{"formula": "Zn5TeSe4", "sg": "R3m", "xc": "hybrid DFT (HSE06)", "electronic permittivity": 6.35, "refractive index": 2.52, "birefringence": 0.009, "reflectance below the gap": 0.187, "electronic polarisability [Å³ per formula unit]": 36.5}
{"formula": "marcasite-type ruthenium diarsenide", "sg": "Pnnm, No. 58", "xc": "DFT (r2SCAN)", "electronic permittivity": 19.8, "ionic permittivity": 11.9, "refractive index": 4.45, "birefringence": 0.750, "reflectance below the gap": 0.400, "electronic polarisability [Å³ per formula unit]": 10.4}
{"formula": "calcium D-gluconate", "sg": "C2, No. 5", "xc": "r2SCAN and r2SCAN+rVV10", "electronic permittivity": 2.51, "ionic permittivity": 1.35, "refractive index": 1.59, "birefringence": 0.078, "reflectance below the gap": 0.051, "electronic polarisability [Å³ per formula unit]": 31.6}
{"formula": "TiPtSi", "sg": "F-43m, No. 216", "xc": "DFT (r2SCAN)", "electronic permittivity": 16.3, "ionic permittivity": 5.26, "refractive index": 4.03, "birefringence": 0.000, "reflectance below the gap": 0.363, "electronic polarisability [Å³ per formula unit]": 10.1}
{"formula": "Cu2WTe4", "sg": "I-42m, No. 121", "xc": "r2SCAN and r2SCAN+rVV10", "electronic permittivity": 10.6, "ionic permittivity": 0.45, "refractive index": 3.25, "birefringence": 0.254, "reflectance below the gap": 0.280, "electronic polarisability [Å³ per formula unit]": 35.4}
{"formula": "La3YFe4O12", "sg": "Pm", "xc": "hybrid DFT (HSE06)", "electronic permittivity": 5.18, "refractive index": 2.28, "birefringence": 0.027, "reflectance below the gap": 0.152, "electronic polarisability [Å³ per formula unit]": 33.4}
{"formula": "CrV(PO4)2F2", "sg": "P-1, No. 2", "xc": "r2SCAN+U and HSE06", "electronic permittivity": 4.10, "ionic permittivity": 12.2, "refractive index": 2.02, "birefringence": 0.450, "reflectance below the gap": 0.115, "electronic polarisability [Å³ per formula unit]": 19.8}
{"formula": "monoclinic Rb2KYF6", "xc": "hybrid DFT (HSE06)", "electronic permittivity": 1.95, "refractive index": 1.40, "birefringence": 0.004, "reflectance below the gap": 0.027, "electronic polarisability [Å³ per formula unit]": 11.3}
{"formula": "AgBiO2", "sg": "P21/m, No. 11", "xc": "r2SCAN and r2SCAN+rVV10", "electronic permittivity": 6.21, "ionic permittivity": 12.2, "refractive index": 2.49, "birefringence": 0.194, "reflectance below the gap": 0.183, "electronic polarisability [Å³ per formula unit]": 10.2}
{"formula": "NiRh2F12", "sg": "P-1, No. 2", "xc": "hybrid DFT (HSE06)", "electronic permittivity": 3.22, "refractive index": 1.79, "birefringence": 0.034, "reflectance below the gap": 0.081, "electronic polarisability [Å³ per formula unit]": 18.4}
{"formula": "Sr6Te5Se", "sg": "C2/m", "xc": "hybrid DFT (HSE06)", "electronic permittivity": 5.24, "refractive index": 2.29, "birefringence": 0.001, "reflectance below the gap": 0.153, "electronic polarisability [Å³ per formula unit]": 60.2}
{"formula": "HfZr3O8", "sg": "P-1, No. 2", "xc": "DFT (r2SCAN)", "electronic permittivity": 4.78, "ionic permittivity": 14.7, "refractive index": 2.19, "birefringence": 0.092, "reflectance below the gap": 0.139, "electronic polarisability [Å³ per formula unit]": 18.7}
{"formula": "BaLaCuSe3", "sg": "Cmcm", "xc": "r2SCAN and r2SCAN+rVV10", "electronic permittivity": 6.59, "ionic permittivity": 7.36, "refractive index": 2.57, "birefringence": 0.176, "reflectance below the gap": 0.193, "electronic polarisability [Å³ per formula unit]": 25.7}
{"formula": "MnCr2SnO6", "sg": "R3", "xc": "hybrid DFT (HSE06)", "electronic permittivity": 4.67, "refractive index": 2.16, "birefringence": 0.023, "reflectance below the gap": 0.135, "electronic polarisability [Å³ per formula unit]": 14.1}
{"formula": "Y2AgAuO4", "sg": "P-6m2, No. 187", "xc": "hybrid DFT (HSE06)", "electronic permittivity": 4.47, "refractive index": 2.11, "birefringence": 0.085, "reflectance below the gap": 0.128, "electronic polarisability [Å³ per formula unit]": 16.9}
{"formula": "CoUS3", "sg": "Pnma, No. 62", "xc": "PBEsol+U", "electronic permittivity": 16.0, "ionic permittivity": 12.7, "refractive index": 4.00, "birefringence": 0.045, "reflectance below the gap": 0.360, "electronic polarisability [Å³ per formula unit]": 17.8}